Calculated properties

Compound & Space group & System & Theory & Remark & Result & lab value \\
\hline
rhombohedral tristrontium tungstate (Sr$_3$WO$_6$) & R-3 & Li$_{Sr}$ & r2SCAN with HSE06 band edges & - & emission width at 300 K (electron capture at charge 0) 0.73 eV & - \\
(101) D023 zirconium trialuminide surface & - & Al termination above Al and Zr & DFT (r2SCAN) & - & work function 4.14 eV & ZrAl3 (phase not stated): work function = 3.31 eV (1400 K, approximate) \\
C-type yttria & - & Ge$_{Y}$–H$_{i}$ & hybrid DFT (HSE06) & - & metastable transition level above valence band (-1/-2) 3.52 eV; metastable transition level below conduction band (-1/-2) 2.14 eV; metastable transition level above valence band (-2/-3) 5.52 eV; metastable transition level below conduction band (-2/-3) 0.14 eV & - \\
MAX-phase Ti$_2$GaC & - & pair of Ga_Ti and Ti_Ga antisite defects, charge: 0 & DFT (r2SCAN) & - & energy to exchange two nearby atoms 4.50 eV & - \\
orthorhombic ferric phosphate (FePO$_4$) & Cmcm & (112)-oriented surface, O termination above O, O and PO, from the bulk band edges & hybrid DFT (HSE06) & - & ionization energy 9.04 eV & - \\
(310) quadruple perovskite CaCu$_3$Mn$_4$O$_{12}$ surface & - & 2 Cu (out of Cu$_2$Mn$_2$) termination above 3 O, from the bulk band edges & hybrid DFT (HSE06) & - & electron affinity 4.62 eV & - \\
monoclinic ordered Hf$_{0.5}$Zr$_{0.5}$O$_2$ & Pc & Al$_{Hf}$–Ga$_{Hf}$, compositionally ordered alloy & hybrid DFT (HSE06) & some electrons of Al_Hf–Ga_Hf(-4) may be the host's own; Al_Hf–Ga_Hf(-4) may not be converged & transition level above valence band (-2/-4) 5.24 eV; transition level below conduction band (-2/-4) 0.34 eV & - \\
(110) tetragonal Cs$_3$MnF$_7$ surface & P4/mbm & half a layer of Cs$_2$F$_2$ termination above Cs, from the bulk band edges & r2SCAN+U & - & electron affinity 3.33 eV & - \\